Computed values

Q: What does optB88-vdW give for the (0001) surface of La2Pd6P (R-3m) (22.6 Å film) (remark: doubtful: it includes the strain energy of another functional's geometry)?
A: The surface energy is 1.2 J/m2.

Q: What does DFT-LDA give for an Au4Ta(110) slab (I4/mmm, tetragonal) (8.2 Å thick film) (remark: doubtful: it includes the strain energy of another functional's geometry)?
A: The surface energy is 1.8 J/m2.

Q: What does HSE give for a C4Ta2TiW(100) slab (I-4m2, tetragonal) (11.0 Å thick film)?
A: The theoretical band gap is 0.0 eV.

Task: estimate the HSEsol+SOC result for an AgRuScZr(110) slab (P4mm, tetragonal) (9.0 Å thick film).
Answer: theoretical band gap 0.0 eV

Q: What does r²SCAN give for a Cu3Au-type Ni3Sn(111) slab (4.2 Å thick film)?
A: The surface energy is 1.5 J/m2.

Q: What does r²SCAN give for Cu_Pt^{0} in Cu3Pt2Zn3 (Pmmm, orthorhombic) (32-site supercell, all Δμ = 0 relative to the elemental phases)?
A: The defect formation energy is 1.3 eV.

Q: What does DFT-LDA give for a sheet of Sn4SSe7 (Cm) (1 layer) (remark: doubtful)?
A: The electron affinity is 5.3 eV.

Q: What does HSE give for an AlCoCuTa(110) slab (P4mm, tetragonal) (9.9 Å thick film)?
A: The theoretical band gap is 0.0 eV.

Q: What does r²SCAN give for InTi3 (Cmcm, orthorhombic)?
A: The lattice constant a is 5.902 Å, the lattice constant b is 10.22 Å, the lattice constant c is 4.774 Å, the density is 5.958 g/cm³, the mean distance to the nearest neighbour is 2.929 Å and the mean distance from In to its 12 nearest neighbours is 2.945 Å.

Task: estimate the PET-OMAD-S (machine-learned potential) result for Al substituting for Zn in Mo3Zn (Pm-3n) (1 in 8).
Answer: substitution energy -1.0 eV

Task: estimate the GGA-PBEsol result for Se_Te^{0} (site 2 of 3) in Fe2SeTe3 (Pm, monoclinic) (24-site supercell, all Δμ = 0 relative to the elemental phases).
Answer: defect formation energy -0.2 eV

Task: estimate the r²SCAN result for Y substituting for Ti in Heusler TiCo2Al (Fm-3m) (1 in 8).
Answer: substitution energy 2.2 eV

Task: estimate the r²SCAN+rVV10 result for B_P in palladium triphosphide (Im-3, cubic) (substituted fraction x = 1/24).
Answer: density of states within about 0.4 eV of the Fermi level 0.365 states/eV per atom

Task: estimate the HISS result for the (110) surface of NpO2 (Fm-3m) (5.6 Å film) (remark: doubtful: it includes the strain energy of another functional's geometry).
Answer: surface energy 1.5 J/m2

Q: What does r²SCAN give for V_Sr^{0} (next to 3 Se and 3 Te) in SeSr3Te2 (P-3m1, trigonal) (24-site supercell, all Δμ = 0 relative to the elemental phases)?
A: The defect formation energy is 6.7 eV.

Q: What does SevenNet-l3i5 (machine-learned potential) give for Zn_Al (site 3 of 4) in Al9CoMoNb (P312, trigonal) (substituted fraction x = 1/27)?
A: The substitution energy is 0.4 eV.

Task: estimate the r²SCAN result for the (100) surface of BaNi2Ga2 (I4/mmm) (10.4 Å film).
Answer: mean distance to the nearest neighbour 2.585 Å, distance between the film's outermost nuclei 8.616 Å and shortest distance between two atoms 2.377 Å

Task: estimate the SevenNet-l3i5 (machine-learned potential) result for S_i^{0} in CeCuOS (P4/nmm, tetragonal) (32-site supercell, all Δμ = 0 relative to the elemental phases).
Answer: defect formation energy 1.0 eV

Task: estimate the r²SCAN result for a neutral In vacancy in In2Se5 (I4/m) (28-atom cell).
Answer: theoretical widest gap near the Fermi level 1.222 eV and theoretical gap between filled and empty levels 0.024 eV

Task: estimate the GGA-PBEsol result for Se_i^{0} in In3Se2 (Fdd2, orthorhombic) (30 atoms per supercell).
Answer: largest shift of a host atom 2.225 Å

Task: estimate the GGA-PBEsol result for a palladium metaarsenate(11-20) slab (P-31m, trigonal) (9.8 Å thick film) (remark: doubtful: the cells may differ in a second way, such as a distortion that only some of them made, so their differences needn't come from the stated change).
Answer: surface energy 0.9 J/m2

Q: What does HSE give for a Ba3LaO4(010) slab (C2/m, monoclinic) (5.7 Å thick film)?
A: The theoretical band gap is 0.0 eV.

Q: What does DFT-LDA give for a GaSeZr(100) slab (P4/nmm, tetragonal) (5.5 Å thick film)?
A: The work function is 4.3 eV.

Q: What does GGA-PBEsol give for CaO6TeZr (P312, trigonal)?
A: The theoretical widest gap near the Fermi level is 2.742 eV and the theoretical gap between filled and empty levels is 2.742 eV.